First-principles data

With LAK, we obtain for ZnAs$_{2}$ (Pna2$_{1}$) a directional harmonic mean hole mass ⟨1/m$_{h}$*⟩⁻¹ of 0.506 m_0. Experimentally, ZnAs2 (monoclinic, P21/c) has a hole mass of 2.45 m_e.
Calculations on LaBi$_{2}$O$_{4}$Cl (P4/mmm) (ε$_{biax}$ = +1% in the (001) plane, all other strains zero) with PBEsol yield a directional harmonic mean hole mass ⟨1/m$_{h}$*⟩⁻¹ of 1.062 m_0, a median energy of optical transitions of 5.921 eV, an elastic strain energy of 2.180 meV per atom and an average in-plane normal stress (+ tensile, − compressive) of 2.290 GPa.
Calculations on C$_{6}$H$_{12}$N$_{2}$S$_{4}$ (P$\bar{1}$) (at p = 1 GPa) with r²SCAN+D3(BJ) (remark: doubtful) yield a directional harmonic mean hole mass ⟨1/m$_{h}$*⟩⁻¹ of 1.937 m_0.
Calculations on CdZnTe$_{2}$ (P$\bar{4}$m2) (+3% axial strain along [110] at fixed cross-section) with AM05 yield a directional harmonic mean hole mass ⟨1/m$_{h}$*⟩⁻¹ of 0.157 m_0.
With r2SCAN, we obtain for Ba$_{2}$SnO$_{4}$ (Fddd) (remark: doubtful) a directional harmonic mean hole mass ⟨1/m$_{h}$*⟩⁻¹ of 2.025 m_0.
Calculations on Be3Mg3SeTe5 (P3m1) with SCAN+rVV10 yield a directional harmonic mean hole mass ⟨1/m$_{h}$*⟩⁻¹ of 0.529 m_0.
With SCAN+rVV10, we obtain for Rh4Sb4SeS3 (R3) (+1.5% biaxial strain in the (0001) plane) a directional harmonic mean hole mass ⟨1/m$_{h}$*⟩⁻¹ of 0.376 m_0.
With GAM, we obtain for HfPtS$_{4}$ (C2/m) (remark: doubtful) a directional harmonic mean hole mass ⟨1/m$_{h}$*⟩⁻¹ of 1.049 m_0.
With rVV10, we obtain for C$_{2}$H$_{6}$N$_{10}$O$_{2}$ (P$\bar{1}$) (under biaxial strain of -1% in the (001) plane) (remark: doubtful) a directional harmonic mean hole mass ⟨1/m$_{h}$*⟩⁻¹ of 3.558 m_0.
With r2SCAN, we obtain for Zn2Mg2SSe3 (P3m1) a directional harmonic mean hole mass ⟨1/m$_{h}$*⟩⁻¹ of 0.442 m_0.
With r2SCAN, we obtain for Na$_{2}$BePbP$_{2}$ (P3m1) a directional harmonic mean hole mass ⟨1/m$_{h}$*⟩⁻¹ of 0.283 m_0, a modulus of rigidity (Hill average) of 18.59 GPa, a Young's modulus (Voigt–Reuss–Hill average) of 48.07 GPa, an elastic stiffness coefficient c$_{11}$ of 115.5 GPa and an elastic stiffness coefficient c$_{12}$ of 25.61 GPa.
With PBEsol, we obtain for HgZn$_{4}$SeTe$_{4}$ (Cm) (at p = 1.5 GPa) a directional harmonic mean hole mass ⟨1/m$_{h}$*⟩⁻¹ of 0.373 m_0.
Calculations on C$_{16}$H$_{11}$BrO (P2$_{1}$/c) (at p = 0.5 GPa) with r²SCAN+rVV10 yield a directional harmonic mean hole mass ⟨1/m$_{h}$*⟩⁻¹ of 3.996 m_0.
With HSE06+D3(BJ), we obtain for SnO (Pmn2$_{1}$) (under biaxial strain of -0.5% in the (100) plane) (remark: doubtful) a directional harmonic mean hole mass ⟨1/m$_{h}$*⟩⁻¹ of 0.684 m_0.
With r2SCAN, we obtain for Cs$_{3}$TaSe$_{3}$Te (Cmc2$_{1}$) a directional harmonic mean hole mass ⟨1/m$_{h}$*⟩⁻¹ of 1.861 m_0.
With r²SCAN+rVV10+SOC, we obtain for C3HClTe3 (P21/c) a directional harmonic mean hole mass ⟨1/m$_{h}$*⟩⁻¹ of 1.321 m_0.
With TM, we obtain for ZrMo$_{2}$O$_{8}$ (P$\bar{3}$m1) a directional harmonic mean hole mass ⟨1/m$_{h}$*⟩⁻¹ of 3.225 m_0.
Calculations on CdPb$_{4}$S$_{4}$Se (R3m) with TPSS yield a directional harmonic mean hole mass ⟨1/m$_{h}$*⟩⁻¹ of 0.253 m_0.
Calculations on Si$_{3}$H$_{12}$AlN (R3m) with r²SCAN+rVV10 (remark: doubtful) yield a directional harmonic mean hole mass ⟨1/m$_{h}$*⟩⁻¹ of 2.394 m_0.
With r2SCAN, we obtain for Tl$_{2}$NbO$_{3}$F (I4mm) (-0.5% uniaxial deformation along [100]) (remark: doubtful) a directional harmonic mean hole mass ⟨1/m$_{h}$*⟩⁻¹ of 1.676 m_0.
Calculations on BaSrZr2O6 (P4/mmm) with r2SCAN (remark: doubtful) yield a directional harmonic mean hole mass ⟨1/m$_{h}$*⟩⁻¹ of 1.276 m_0.
Calculations on Al$_{5}$P$_{2}$AsSb$_{2}$ (Imm2) (at p = 3 GPa) with PBEsol yield a directional harmonic mean hole mass ⟨1/m$_{h}$*⟩⁻¹ of 0.253 m_0.
With mBJ, we obtain for MgSc2O4 (Cmce) (remark: doubtful) a directional harmonic mean hole mass ⟨1/m$_{h}$*⟩⁻¹ of 2.574 m_0.
With rMGGAC, we obtain for CsNa$_{2}$P (R$\bar{3}$m) (at the lattice parameters of CsNa$_{2}$As) a directional harmonic mean hole mass ⟨1/m$_{h}$*⟩⁻¹ of 0.563 m_0.
Calculations on HfTeHI (R3m) (+4.5% shear strain between [1-100] and [0001]) with SOGGA11 yield a directional harmonic mean hole mass ⟨1/m$_{h}$*⟩⁻¹ of 0.606 m_0.
With r²SCAN+D3(BJ), we obtain for ZrPt$_{2}$Se$_{6}$ (C2/m) (under biaxial strain of +2.4% in the (001) plane) a directional harmonic mean hole mass ⟨1/m$_{h}$*⟩⁻¹ of 0.480 m_0, an elastic strain energy of 5.952 meV per atom and an average in-plane normal stress (+ tensile, − compressive) of 1.735 GPa.
Calculations on Sr$_{6}$SSe$_{3}$Te$_{2}$ (C2/m) with r2SCAN yield a directional harmonic mean hole mass ⟨1/m$_{h}$*⟩⁻¹ of 0.465 m_0.
Calculations on CaSi2O5 (Cmcm) with PBEsol (remark: doubtful) yield a directional harmonic mean hole mass ⟨1/m$_{h}$*⟩⁻¹ of 1.562 m_0.
With r2SCAN, we obtain for Cu$_{2}$Sc$_{4}$AsPSe$_{4}$ (C222) a directional harmonic mean hole mass ⟨1/m$_{h}$*⟩⁻¹ of 1.047 m_0.
With r²SCAN-L, we obtain for Hf$_{2}$Te$_{3}$SeCl$_{4}$ (Cm) a directional harmonic mean hole mass ⟨1/m$_{h}$*⟩⁻¹ of 0.875 m_0.
With r2SCAN, we obtain for BaTeBr (Immm) (remark: doubtful) a directional harmonic mean hole mass ⟨1/m$_{h}$*⟩⁻¹ of 1.049 m_0.
With mBEEF, we obtain for PbBe3S3Se (Pmm2) a directional harmonic mean hole mass ⟨1/m$_{h}$*⟩⁻¹ of 0.533 m_0.